r²SCAN+rVV10 gives the reaction Hf(NMe2)4 → C8H23HfN4* + H* (by C-H scission; Hf(NMe2)4 = tetrakis(dimethylamido)hafnium) at a full inhibitor layer of acetylacetone (enol) (bound by Hacac → C5H7O2* + ½ H2; 2.7 per nm²) on pristine W(110) (1.48 nm² supercell) (remark: not checked against measurements; an unconfirmed saddle) a ΔETS (vs. separated reactants) of 0.99 eV, an activation barrier from the adsorbed state of 1.78 eV and a shift of the transition-state energy by the inhibitor, inhibited less uninhibited surface, each at its best site of 4.61 eV. ωB97M-V//ωB97X-D3(BJ) predicts that the gas-phase dissociation nPrOH⁺ → CH3CH2CHOH + H⁺ (parent molecule: 1-propanol) (remark: not checked against measurements) has a D(0 K) of 7.70 eV. r²SCAN + Boltzmann transport with a constant mean free path gives CaZn11 intermetallic (I41/amd, #141) (r2SCAN-optimized geometry) (remark: not checked against measurements) a Δρ⊥/ρ0 (orbital, averaged over three axes, Bλ = 100 T·nm) of 3.3 %, a Δρ⊥/ρ0 (orbital, averaged over three axes, Bλ = 1000 T·nm) of 58 %, a relative resistivity change from orbital motion in a longitudinal magnetic field, averaged over three axes at Bℓ = 100 T nm of 1.7 % and a relative resistivity change from orbital motion in a longitudinal magnetic field, averaged over three axes at Bℓ = 1000 T nm of 18 %. detailed balance with unit sticking on r²SCAN+rVV10//rev-vdW-DF2 predicts that SiClI3 on Si-terminated HfSi(210) (b < c < a setting) (remark: the same calculation in rev-vdW-DF2 missed its lab check on binding energies; an adsorbate has partly split; a pose with a barely broken bond is lower; some starts fell apart, so it may be short-lived) has a log10(k_des/s⁻¹) at 200 °C of -12.9, a log10(k_des/s⁻¹) at 300 °C of -7.8 and a log10(k_des/s⁻¹) at 400 °C of -4.2. LC-ωPBE-D3(BJ)/SMD//B3LYP-D4 gives Si–N bond cleavage by HF together with H3O⁺ in the silicon nitride cluster model Si(NH2)F2-NH2 in aqueous solution (microsolvated by 3 additional H2O, c(preassociated etchant) = 1 mol/L, associative path) (remark: this method missed its lab check; in ωB97M-V/SMD it lies below a neighboring minimum, so is no barrier from that side) a Gibbs free energy difference ΔG at 25 °C of transition state 1 (Si-F formation accompanied by H transfer) with respect to the sum of the isolated reactants of 14.8 kJ/mol, a G(TS2) − G(separated reactants) for H transfer at 25 °C of -61.0 kJ/mol and a Gibbs free energy change at 25 °C from the separated reactants to transition state 4 (H-transfer step) of -127.9 kJ/mol. rev-vdW-DF2 predicts that a SiH2Cl2 adsorbate on Si-terminated NbSi2(10-12) bearing 5.2 I atoms nm⁻² (surface cell area 1.53 nm²) (remark: the surface itself rearranges) has a largest Cl-Si bond length inside the adsorbate of 2.07 angstrom and a d(Si–H) in the adsorbate of 1.48 angstrom. a collision-limit estimate on ωB97M(2)//PBE0-D3(BJ) gives the gas-phase reaction TiCpF3 → TiCpF2 + F (remark: not checked against measurements) a common logarithm of an upper bound on the high-pressure-limit rate constant in s⁻¹ at 200 °C of -38.4, a common logarithm of an upper bound on the high-pressure-limit rate constant in s⁻¹ at 300 °C of -28.5 and a common logarithm of an upper bound on the high-pressure-limit rate constant in s⁻¹ at 400 °C of -21.5. PBE0-D3(BJ)//ωB97X-D3(BJ) gives the gas-phase ion-pair formation e⁻ + RuBr(CO)3 → RuBr(CO)2⁻ + CO⁺ + e⁻ (remark: not checked against measurements) a thermochemical threshold at 0 K of 12.68 eV. PBE0-D3(BJ)//ωB97X-D3(BJ) predicts that gaseous RuF3(NH2) (name: amidotrifluororuthenium) (remark: not checked against measurements; a ground state's spin is unsure) has a vertical ionization energy of 10.31 eV, an adiabatic ionization energy (AIE) of 9.64 eV, an electron affinity (vertical) of 3.13 eV and an electron affinity (adiabatic) of 3.28 eV. transition-state theory on r²SCAN+rVV10 gives the reaction [C4H8O]H* + HfCl4 → [C4H8O]HfCl3* + HCl at a full inhibitor layer of butanal (bound by butanal + H* → C4H9O*; 3.0 per nm²) on hydroxylated m-ZrO2(-111) with 4.5 bridging OH/nm² (10 Pa gas pressure, 1.33 nm² cell) (remark: not checked against measurements; an unconfirmed saddle; with estimated vibrations) an activation energy of the reaction from the adsorbed state, from the local Arrhenius slope at 250 °C of 0.29 eV, a log10 of the pre-exponential factor for the reaction from the adsorbed state in s⁻¹ at 250 °C of 13.1, a base-10 logarithm of the unimolecular rate constant from the adsorbed state in s⁻¹ at 250 °C of 10.3 and a log10 of the reactive uptake coefficient at 250 °C of 0.0. r²SCAN+rVV10 predicts that a short-circuited metal-ferroelectric-metal capacitor of P4mm PbTiO3(001) with RuO2-terminated SrRuO3(001) as the metal (abrupt interfaces, cubic perovskite SrRuO3 strained to match a single-domain, PbO-terminated film of 17 cation planes, biaxial film strain -2%, planes numbered from the film face carrying negative bound charge) (remark: not checked against measurements) has an out-of-plane polar cation–anion displacement δz in cation plane 7 of 0.49 angstrom, an out-of-plane polar cation–anion displacement δz in cation plane 8 of 0.38 angstrom, an out-of-plane polar cation–anion displacement δz in cation plane 9 of 0.48 angstrom, an out-of-plane polar cation–anion displacement δz in cation plane 10 of 0.38 angstrom, an out-of-plane polar cation–anion displacement δz in cation plane 11 of 0.48 angstrom and an out-of-plane polar cation–anion displacement δz in cation plane 12 of 0.38 angstrom. transition-state theory on r²SCAN+rVV10 gives the reaction O-H* + MoO2Cl2 → O-MoO2Cl* + HCl at a full inhibitor layer of trimethoxy(propyl)silane (bound by Si(nPr)(OMe)3 + H* → SiC5H13O2* + CH4O; 1.6 per nm²), less one molecule per cell, on amorphous Ta2O5 with 4.7 OH per nm² (1.27 nm² cell, gas at 10 Pa) (remark: not checked against measurements; an unconfirmed saddle; one patch of a glass that a learned potential made; the slab has a lower form; with estimated vibrations) a log10 of the site-normalised net rate (s⁻¹) at 250 °C, parallel reactions not considered of 3.8, a log10 of the site-normalised net rate (s⁻¹) at 400 °C, parallel reactions not considered of 3.2 and a log10 of the site-normalised net rate (s⁻¹) at 550 °C, parallel reactions not considered of 2.7. ωB97M-V//ωB97X-D3(BJ) gives gaseous BCl3(PMe3) (name: trichloro(trimethylphosphine)boron) a ΔE for relaxation of the cation from the neutral geometry to a weakly bound fragment complex of -0.85 eV. ωB97M-V//ωB97X-D3(BJ) gives gaseous CoBr (name: cobalt monobromide) (remark: not a one-electron transition, so may not be a spectrum's first strong band) an E(cation//cation) − E(cation//neutral) of -0.03 eV. PBEsol on HSE06 geometries predicts that a carbon interstitial defect (C_i) in corundum (aluminum oxide) (charge +1, spin 1/2, about C1 symmetry, nucleus: Al with 6 O at 1.82 to 2.11 Å, 2.77 Å from the atom with the most spin) (remark: this charge is never the stable one; the isotropic part lacks core polarization) has a ²⁷Al isotropic hyperfine coupling constant of 36.2 MHz and a ²⁷Al dipolar hyperfine coupling b (A∥ = a_iso + 2b) of 2.00 MHz. ωB97M-V//ωB97X-D3(BJ) predicts that the gas-phase reaction e + ScH → H⁺ + Sc + 2e (remark: not checked against measurements; a ground state's spin is unsure; spin-contaminated) has a thermochemical threshold at 0 K of 15.73 eV. harmonic transition-state theory on r²SCAN+rVV10//rev-vdW-DF2 gives the reaction Ta(N(CH3)2)5* → Ta(CH3NCH2)(N(CH3)2)4* + H* on Al-terminated Al3Ta(110) (remark: the same calculation in rev-vdW-DF2 missed its lab check on barriers; the barrier may be too low, as DFT didn't follow the whole path) a log10 kf(200 °C) in s⁻¹ of 1.2, a log10 kf(300 °C) in s⁻¹ of 3.3, a log10 kf(400 °C) in s⁻¹ of 4.8, a lg(k_rev/s⁻¹) at 300 °C, site-normalised, unit coverages of 3.9 and a log10 γ at 300 °C, γ = reaction probability per gas-surface collision of -7.8. HSE predicts that a substitutional chromium impurity (Cr_Si) in diamond cubic silicon (charge q = 0, 2S = 2) (remark: from a small supercell, whose images affect the defect strongly) has a Cr self-force constant (same in all directions) of 9.9 eV/Å². HSE06 + transition-state theory with a kT/h prefactor gives non-defect Hf-O bond near the interface of a-InGa3Zn2O8 covered by a-HfO2 (3.0 Å into the amorphous HfO2 from interface 1, total charge 0, reaction: among the atoms of Hf-O + HF, a step that breaks O-Hf, O-H, O-Hf, O-Hf, Hf-O, Hf-O and Hf-F and forms Zn-O, O-Hf, O-Hf, O-Hf, O-Hf, O-Hf, O-H, Hf-F, Hf-O, Hf-F and Hf-O) (remark: one path at one site in one model; a more direct path may be much lower; may include a change elsewhere in the stack; more than one step, with one saddle converged; not checked against measurements) a log10 kf (kf in s⁻¹, ZPE-corrected) at 125 °C of 0.5, a log10 kf (kf in s⁻¹, ZPE-corrected) at 400 °C of 5.8, a log10 kr (s⁻¹, ZPE-corrected, T = 125 °C) of 0.9 and a log10 kr (s⁻¹, ZPE-corrected, T = 400 °C) of 6.0. HSE06 (partly with r²SCAN force constants) + T-matrix and Boltzmann transport predicts that a barium atom occupying a silicon lattice site (Ba_Si) in zinc-blende silicon carbide (defect charge +2, spin moment 4 μB, concentration 1·10²⁰ cm⁻³, neglecting scattering by free electrons and holes) (remark: the same calculation in r2SCAN missed its lab check on dopants that give free carriers; the defect's scattering is probably a little low; leaves out scattering by the defect's spin or reorientation) has a mean phonon-defect scattering rate τ⁻¹ at 2 THz from the force-constant perturbation VK alone of 0.79 ns⁻¹, a mean phonon-defect scattering rate τ⁻¹ at 3 THz from the force-constant perturbation VK alone of 5.3 ns⁻¹, a mean phonon-defect scattering rate τ⁻¹ at 4 THz from the force-constant perturbation VK alone of 29 ns⁻¹, a mean phonon-defect scattering rate τ⁻¹ at 6 THz from the force-constant perturbation VK alone of 350 ns⁻¹, a mean phonon-defect scattering rate τ⁻¹ at 8 THz from the force-constant perturbation VK alone of 150 ns⁻¹ and a mean phonon-defect scattering rate τ⁻¹ at 12 THz from the force-constant perturbation VK alone of 84 ns⁻¹. ωB97M-V//ωB97X-D3(BJ) predicts that the gas-phase reaction RhCl(CO)2 + N2H4 → Rh(NH2NH)(CO)2 + HCl has an Eckart tunnelling correction κ for the highest-energy TS at 100 °C of 1, an Eckart tunnelling correction κ for the highest-energy TS at 200 °C of 1, an Eckart tunnelling correction κ for the highest-energy TS at 300 °C of 1 and an Eckart tunnelling correction κ for the highest-energy TS at 400 °C of 1. r²SCAN+rVV10 predicts that SiH2I2 adsorbed on a full inhibitor layer of aniline (bound by aniline → C6H6N* + ½ H2; 5.4 per nm²), less one molecule per cell, on bare Cu(111) (1.48 nm² cell) (remark: not checked against measurements) has an energy of molecular adsorption, with negative values meaning bound of -0.37 eV. ωB97M-V//r²SCAN+rVV10 gives the reaction N-H* + Hf(NMe2)4 → N-Hf(NMe2)3* + HNMe2 (Hf(NMe2)4 = tetrakis(dimethylamido)hafnium) at a full inhibitor layer of trichloro(propyl)silane (bound by Si(nPr)Cl3 + H* → SiC3H7Cl2* + HCl; 2.6 per nm²) on non-crystalline Si3N4 with 4.3 surface NH2 and 4.3 surface NH per square nanometer (1.16 nm² supercell) (remark: not checked against measurements; an unconfirmed saddle; its edge-sharing tetrahedra may be unusually reactive; one patch of a glass that a learned potential made; the slab has a lower form) a ΔETS (vs. separated reactants) of 1.60 eV, an activation barrier from the adsorbed state of 2.54 eV and a shift of the transition-state energy by the inhibitor, inhibited less uninhibited surface, each at its best site of 2.59 eV. TASK on r²SCAN geometries predicts that β-Ga2O3 (space group C2/m) doped with 3.2×10²¹ cm⁻³ Ta (8.33% substitution on the Ga sublattice) (neutral impurity under periodic boundary conditions, site surrounded by 6 O, cell held at the undoped r2SCAN lattice, without spin-orbit coupling) (remark: not checked against measurements; dopant states pin the Fermi level, so the carrier count is an estimate) has a mean energy of the second-lowest majority-spin Ta d level in the conduction band (above the valence band edge) of 5.57 eV, a bottom of the second-lowest majority-spin Ta d level in the conduction band (above the valence band edge) of 5.18 eV, a top of the second-lowest majority-spin Ta d level in the conduction band (above the valence band edge) of 6.06 eV, a filling of the second-lowest majority-spin Ta d level in the conduction band of 38 % and a share on Ta of the second-lowest majority-spin Ta d level in the conduction band of 73 %. optB88-vdW//rev-vdW-DF2 gives the reaction AlH2(Me-amd)* → AlH(Me-amd)* + H* on Al/Ir-terminated IrAl(110) (Me-amd: N,N'-dimethylacetamidinate) (remark: the same calculation in rev-vdW-DF2 missed its lab check) a transition-state energy relative to the gas-phase reactant of -3.57 eV. RPBE//rev-vdW-DF2 gives adsorbed H2O + adsorbed I → adsorbed HI + adsorbed OH on Ru/Si-terminated CsCl-type RuSi(110) (remark: not checked against measurements) a reaction energy with each species adsorbed separately of 0.99 eV. LAK on r²SCAN geometries predicts that an In atom (bonded to 6 O; 3.47 Å from the defect) at interstitial H (charge -1; as H on metal; nearest metals Zn at 1.7 Å, Zn at 1.7 Å, In at 2.7 Å, In at 3.2 Å and Zn at 3.4 Å) in a-InGaZnO (In:Ga:Zn = 2:1:2) (remark: such values missed their lab check, which had only other elements; a learned potential made the glass; usually not the lowest form at this charge) has a ¹¹⁵In quadrupolar coupling constant C_Q of -226 MHz. ωB97X-D3(BJ) gives gaseous Sn(CF3)⁺ (singlet, cation of: (trifluoromethyl)tin) a Sn Hirshfeld charge of 1.07 e and a Hirshfeld charge on the CF₃ group of -0.07 e. rev-vdW-DF2 gives Si2Cl6* → SiCl2SiCl3* + Cl* on the Si-terminated (10-11) surface of hexagonal MoSi2 a r(Si···Cl) of the scissile bond in the transition structure of 2.32 angstrom, an imaginary frequency of the transition state (magnitude, rigid slab) of 67 cm^-1, a net QTAIM charge on the adsorbate in the transition state of -0.42 e and a ZPE correction to Ea,fwd of -0.03 eV. DD-r²SCAN predicts that a sulfur atom occupying an oxygen lattice site (S_O) in monoclinic hafnia (O sublattice position coordinated by 3 Hf atoms, mean separation 2.08 Å, total spin magnetization 0 μB (charge state +6), 1 μB (charge state +5), metastable state of the +5 defect) (remark: it has rearranged away from the named sites; the same atoms are lower as another defect; one charge is never the lowest (negative U); an unsure charge correction; such values missed their lab check) has an Eem^vert (e⁻ capture, initial q = +6) of 1.63 eV and a vertical electron photoionization energy of the defect in charge state +5 of 6.16 eV. ωB97M-V//ωB97X-D3(BJ) predicts that the gas-phase dissociative ionization e⁻ + Sn(nBu)Cl2 → Sn(nBu)Cl⁺ + Cl + 2 e⁻ (remark: not checked against measurements) has a thermochemical threshold at 0 K of 10.50 eV. B2GP-PLYP-D3(BJ)//ωB97X-D3(BJ) predicts that electron-impact ion-pair formation from gas-phase AlCl3(CO) giving AlCl2(CO)⁺ and Cl⁻ (remark: not checked against measurements) has a thermochemical threshold at 0 K of 8.52 eV.